r2SCAN run on BaAgN2 [P4/mmm] finished: near-Fermi-level density of states (DOS, window half-width ≈ 0.2 eV) = 1.067 states/eV per atom, average Fermi velocity = 2.770 10⁵ m/s, directionally averaged bare plasma frequency = 3.689 eV, basal-plane Drude plasma energy ħω_p = 4.044 eV, c-axis Drude plasma frequency = 2.851 eV, bulk resistivity × MFP, directional mean = 11.80 10⁻¹⁶ Ω m²
PBEsol run on AgGaZn5 [P4/mmm] (remark: doubtful) finished: near-Fermi-level density of states (DOS, window half-width ≈ 0.2 eV) = 0.299 states/eV per atom
HSE06 run on Mg2Ni4AsP3 [Amm2], +5.4% shear strain between [100] and [001] finished: near-Fermi-level density of states (DOS, window half-width ≈ 0.2 eV) = 0.293 states/eV per atom, elastic strain energy = 3.221 meV atom⁻¹, τ = 1.457 GPa
r2SCAN+rVV10 run on Y2Ni2Si [Immm] finished: near-Fermi-level density of states (DOS, window half-width ≈ 0.2 eV) = 0.662 states/eV per atom
SG4 run on Mo2BSi [P63/mmc], on the lattice of Mo2BGe finished: near-Fermi-level density of states (DOS, window half-width ≈ 0.2 eV) = 0.518 states/eV per atom
MS2 run on ScZn3 [P63/mmc] finished: near-Fermi-level density of states (DOS, window half-width ≈ 0.2 eV) = 0.456 states/eV per atom
HSE06 run on Nb2ZnC [P63/mmc] finished: near-Fermi-level density of states (DOS, window half-width ≈ 0.2 eV) = 0.237 states/eV per atom
LAK run on CaZr2Ir2 [I4/mmm] finished: near-Fermi-level density of states (DOS, window half-width ≈ 0.2 eV) = 0.701 states/eV per atom